Calculations on Zn_Si-As_Si in diamond cubic Si (Fd3̄m) (lowest-energy configuration for each charge state) with r2SCAN meta-GGA yield a minimum principal component of the elastic dipole tensor for q = 0 (positive = expansive) of -2.5 eV, an intermediate eigenvalue of the elastic dipole tensor in charge state 0 (positive for lattice expansion) of 4.5 eV and a highest principal component of the elastic dipole tensor, P_max (charge state 0, positive for expansion of the host) of 4.6 eV. Calculations on the reaction Mo((CH3)3CN)2* + O* → Mo(CH3C(CH2)(CH3)N)((CH3)3CN)* + OH* on Mo(111) with harmonic transition-state theory on rev-vdW-DF2 (remark: this method missed its lab check on barriers) yield a log10 k_fwd (s⁻¹ per site, unit coverages) at 200 °C of 3.8, a log10 k_fwd (s⁻¹ per site, unit coverages) at 300 °C of 5.4, a log10 k_fwd (s⁻¹ per site, unit coverages) at 400 °C of 6.5 and a base-10 logarithm of the per-site reverse rate constant in s⁻¹ at 300 °C and unit coverages of 9.2. With HSE06 hybrid DFT, we obtain for a Si dangling bond (backed by two Ge and one O) near the interface of HfO2/SiO2 on Si0.75Ge0.25(001) strained to Si (0.4 Å into the Si0.75Ge0.25 from interface 4, the lower (001) face of Si0.75Ge0.25 against SiO2, total charge 0, reaction: Si-F + H2O → Si-OH + HF) (remark: one path at one site in one model; not checked against measurements) an activation energy for the reverse reaction, Ea,r of 0.42 eV. Calculations on phosphorus on the rhodium sublattice at the γus configuration for (111) slip by 1/6[112̄] in Rh (Fm3̄m) with PBEsol on r2SCAN geometries (remark: not checked against measurements) yield an E_seg at the site nearest the fault plane, negative for binding of -0.314 eV. Calculations on the reaction P(SiH3)3(g) + Cl* → P(SiH3)2* + SiH3Cl(g) (exchange with a surface group; the two bonds swap partners) at a surface Ge atom on chlorine-covered germanium (110) surface (1.36 nm² surface cell) with RPBE//r2SCAN+rVV10 (remark: not checked against measurements; includes the strain of a crowded layer) yield a reactant adsorption energy (negative if bound) of 0.18 eV, a net reaction energy including product desorption, from separated reactants to separated products of 0.51 eV and an energy of the adsorbed products relative to the separated reactants, before desorption of 3.58 eV. With r2SCAN meta-GGA, we obtain for an In atom (bonded to 5 O at 2.07 to 2.18 Å) in amorphous In-Ga-Zn oxide (In:Ga:Zn = 10:1:1) (defect-free, quenched sample 2) (remark: such values missed their lab check, which had only other elements; a learned potential made the glass) a C_Q (e²qQ/h) of ¹¹⁵In of -133 MHz and an asymmetry parameter η of the electric field gradient tensor of 0.88. Calculations on one Ne atom in amorphous TiO2 (at one cell's lowest site, centred 2.33 Å from the nearest atom of the undisturbed glass, closest contact Ne to O 2.44 Å, at rest) with r2SCAN+rVV10 (remark: a learned potential made the glass) yield a highest harmonic vibrational wavenumber of the guest in the rigid glass of 240 1/cm, a 2nd highest guest harmonic frequency in the frozen-host approximation of 150 1/cm and a 3rd largest harmonic wavenumber of the guest species with the host immobilized of 120 1/cm. Calculations on the reaction BH2* + H* → BH* + H2(g) (elimination from an adsorbed fragment; the group's H leaves with the other site's H) at neighbouring atoms of two dimers in one row (Ge-BH2 and Ge-H) on otherwise H-passivated Si(001)-2×1 surface (2.36 nm² surface cell) with HSE06-D3(BJ)//r2SCAN+rVV10 with a ωB97M-V cluster correction (remark: not checked against measurements; a lower path may exist; other bonds change too; the surface rearranged as it relaxed) yield a reaction barrier of 3.22 eV. With ωB97M-V/SMD//B3LYP-D4 with no outer waters, we obtain for [CuBr(H₂O)₄]+ in aqueous media (square pyramidal, doublet) a Cu–Br Wiberg BO of 0.41, a min. Cu–O(aqua) Wiberg bond order (WBO) of 0.07 and a largest Cu–O(water) Wiberg bond index of 0.18. With r2SCAN ΔSCF on HSE06 geometries, we obtain for a Zn atom (bonded to 3 O at 1.91 to 2.01 Å and 1 N at 2.07 Å; bonded to the added N; 1.4 Å into the amorphous In3GaZn2O8 from the interface) at N on O's site with added H (charge 0; 2.4 Å into the amorphous In3GaZn2O8 from the interface) in a stack of amorphous HfO2 on amorphous In3GaZn2O8 (remark: atoms' shifts narrowly missed their lab check; one small model of the interface; a lower structure may be missing) a core-level shift (CLS) of Zn 2p from its mean binding energy inside the pristine (defect-free) amorphous In₃GaZn₂O₈ of -0.08 eV. With LAK + Boltzmann transport with a constant mean free path, we obtain for SrAu2In2 (Pnma) (r2SCAN structure, axes b < a < c) (remark: the same calculation in r2SCAN missed its lab check) an ordinary RH at 295 K (H ∥ a, low-field limit, negative if electron-like) of 0.306 ×10⁻¹⁰ m³/C, an ordinary RH at 295 K (H ∥ b, low-field limit, negative if electron-like) of 0.386 ×10⁻¹⁰ m³/C, a low-field ordinary Hall coeff. (295 K, B ∥ c, n-type negative) of 1.05 ×10⁻¹⁰ m³/C and a low-field ordinary Hall constant at 295 K, averaged over field directions (positive if hole-like) of 0.582 ×10⁻¹⁰ m³/C. Calculations on the reaction O-H* + Ge2H6 → O-GeH3* + GeH4 on methylated amorphous SiO2 (a model of SiOCH), with 2.8 Si-CH3 and 1.4 OH per nm² (1.45 nm² cell) with ωB97M-V//r2SCAN+rVV10 (remark: r2SCAN+rVV10 missed its lab check on barriers; one patch of a glass that a learned potential made; the slab may have a lower form) yield a surface reaction barrier starting from the adsorbed state of 2.29 eV and a saddle-point energy relative to the isolated reactants of 1.79 eV.